Computed values

crystal	space group	system	functional	C_Q(⁶⁹Ga) [MHz]	Voronoi atomic spin population ρ [electrons]
GaN	-	pair made of substitutional Ge on the Ga site and substitutional Li on the Ga site (GeGa–LiGa), charge +1, spin 1, about C1 symmetry, nucleus: Ga with 4 N at 1.93 to 1.95 Å, 3.88 Å from the atom with the most spin	r2SCAN on HSE06 geometries	11.8	-0.005
β-Ga₂O₃	C2/m	pair made of substitutional Ca on the Ga site and substitutional Si on the Ga site (CaGa–SiGa), charge +1, spin 1/2, on the Ga site with 4 O at a mean 1.84 Å and the Ga site with 6 O at a mean 2.00 Å, about C1 symmetry, nucleus: Ga with 4 O at 1.81 to 1.91 Å, 1.91 Å from the atom with the most spin	DD-PBE0 on HSE06 geometries	38.4	-0.005
InGaZnO₄	P2/m	substitutional vanadium on the Ga site, Ga and Zn ordered in rows, charge 0, spin 1, about Cs symmetry, nucleus: Ga with 5 O at 1.87 to 2.17 Å, 3.32 Å from the atom with the most spin, mean of 2 alike	r2SCAN on HSE06 geometries	9.50	0.002